Simulation summary

K16Hg5Te8(203) surface in P4/mmm, tetragonal
functional: r²SCAN+rVV10
remark: may be polar
surface energy γ: 0.32 J m-2

KTl3Zn2B4O10 in P-1, triclinic
functional: r2SCAN
V/N: 15.3 Å3/atom

HgCd2Te3(13-3) surface in Cc, monoclinic
functional: r²SCAN+rVV10
surface energy γ: 0.33 J m-2

double perovskite Mn2FeSbO6, neutral missing oxygen atom
functional: r²SCAN+U
total magnetic moment change ΔM upon vacancy formation: 0.00 Bohr magnetons

Sc4Se5 in I4/m, tetragonal
functional: r2SCAN
shear modulus: 48 GPa
E-modulus: 118 GPa

In3AlO6 in Pna21
functional: r2SCAN
V/N: 12.4 Å3/atom

TiNb6Se13 in Pm, monoclinic
functional: r²SCAN+rVV10
remark: the magnetic order is undecided
magnetic moment: 0.15 μB per atom

AgCu2TaTe4 in P-42m, tetragonal
functional: r2SCAN
computed bandgap: 1.29 eV

SmCuAl3 in P4/nmm, tetragonal, hydrogen at an interstitial site
functional: r2SCAN
remark: 4f moments left out
E_bind (single H interstitial): 0.79 eV
volume change on inserting one H atom: -1.3 Å^3
M_tot(host cell + one H atom) − M_tot(host cell): -0.93 Bohr magnetons

Ta14Te7Se19 in R3, rhombohedral
functional: r²SCAN+rVV10, with faces that a learned potential relaxed and DFT didn't
formation energy of a 5 nm nanoparticle from MLIP-relaxed slabs (no DFT relaxation): -0.647 eV per atom

Co5Au2Al6 in P4/mmm, tetragonal
functional: r2SCAN
remark: the magnetic order is undecided
largest atom-resolved magnetic moment: 0.75 Bohr magnetons
saturation magnetic polarisation Js: 0.00 T
magnitude of the spin polarisation of the Fermi-level density of states: 0.00 %

Sc3V11C12 in P-1, triclinic
functional: r2SCAN
shear modulus: 163 GPa
E-modulus: 385 GPa

CsIr2As2 in I4/mmm, face: (0 0 1)
functional: r2SCAN
Wulff-averaged surface energy: 0.58 J m-2
percentage area of the main crystallographic form in the equilibrium habit: 48 %
flatness of the minimum-surface-energy crystal shape: 2.44
elongation of the equilibrium crystal shape: 1
sphericity of the Wulff shape: 0.82
5 nm particle formation energy: -0.441 eV per atom

C15 NbCo2(111) surface
functional: r2SCAN
surface energy γ: 2.83 J m-2

trihafnium tetranitride (Hf3N4) in R-3m, rhombohedral
functional: r2SCAN
heat of formation: -1.81 eV per atom

Zr6CN3(01-12) surface in R3, rhombohedral
functional: the study of adsorption in HSE06+D4 (starting from r²SCAN's structures)
remark: on one of two sides that nearly tie
adsorption energy of hydrogen from HSE06 with the D4 dispersion correction: -1.40 eV
adsorption energy of nitrogen from HSE06 with the D4 dispersion correction: -2.51 eV
HSE06-D4 adsorption energy of H relative to that of N: 1.11 eV